Computed values

According to DFT (r2SCAN), zinc gallium selenide (P-42m) has a cell parameter a of 5.463 Å and a lattice constant c of 5.628 Å.
According to DFT-LDA, a Na_Sn center in rutile tin dioxide (P4_2/mnm) (with 12.5% sodium) (remark: doubtful) has a total spin moment ms of the cell of 0.002 Bohr magnetons and a maximum local spin moment of 0.000 Bohr magnetons.